Calculated properties

compound  symmetry  system  theory  remark  result  measured
MgSe  Cmmm  -  DD-r2SCANH with spin-orbit coupling  -  calculated bandgap 3.25 eV  MgSe (zinc blende, F-43m): band gap 4.05 eV (300 K)
CoAl₃₂N₃₁  P-43m  -  r2SCAN  -  atomic volume 10.6 Å³/atom  -
beta-gold monoselenide  C2/m  start: HSE06  G0W0@HSE06  -  lowest direct QP gap from one-shot GW starting from HSE06 1.51 eV; excess of the smallest direct quasiparticle bandgap over the fundamental one in one-shot GW from HSE06 1.09 eV  -
B2 nickel monoaluminide  Pm-3m  (110) facet  RPBE  -  C adsorption energy (RPBE) 2.79 eV; O adsorption energy (RPBE) -0.42 eV; RPBE adsorption energy difference E_ads(C) − E_ads(O) 3.21 eV  -
Sm₃Y₂Pt₂Pb  I-42m  -  r2SCAN  -  shear modulus of elasticity 23 GPa; tensile modulus 63 GPa  -
SnGe₄  I4₁/a  -  r2SCAN+rVV10  -  atomic volume 24.8 Å³/atom  -
Nd2Ni2In  Cmmm  (010) surface  RPBE  on the Nd side of (010), next to Nd and Ni  DFT-RPBE N₂ dissociation barrier starting from the gas-phase molecule 0.80 eV; RPBE energy barrier for N₂ dissociation from the molecularly adsorbed state 1.33 eV; RPBE transition-state energy for N₂ dissociation 0.80 eV; RPBE dissociative adsorption energy of N₂ (adjacent fragments) -1.24 eV  -
WMoNi₂P₄  Pmmn  -  r2SCAN  -  magnetization M 0.00 μB per atom  -
Pd₂PtSb₃  P6₃22  -  r2SCAN  -  shear modulus of elasticity 31 GPa; tensile modulus 87 GPa  -
LiMg₄AlV₄O₁₀  P2₁/m  -  r2SCAN+U  -  crystal density 4.37 g/cm³; E_hull (compound itself excluded from the hull) 31 meV per atom  -
W12Po2Se11S11  Cm  -  r2SCAN+D4  -  shear modulus of elasticity 35 GPa; tensile modulus 86 GPa  -
La₂PdGa  P2₁/m  -  r2SCAN  -  shear modulus of elasticity 19 GPa; tensile modulus 51 GPa  -
W₂Si₃  I4/mmm  -  r2SCAN  -  magnetization M 0.00 μB per atom  -
Zn5SbO7F  Pmn21  -  HSE06  -  formation energy -1.62 eV atom⁻¹  -
Bi₃ScO₆  R-3  -  r2SCAN  -  Eb (hydrogenic acceptor) 43.8 meV; hydrogenic acceptor radius 5.7 Å; hydrogenic donor ionization energy ED 33.7 meV; hydrogenic donor radius 7.3 Å; static permittivity εs in the screened Coulomb potential of a point charge 29.6  -
CuGaSiTe₄  I-4  (100) facet, slab: large  the study of adsorption in HSE06+D4 (starting from r2SCAN+rVV10's structures)  -  E_ads of CO (HSE06+D4) -0.83 eV  -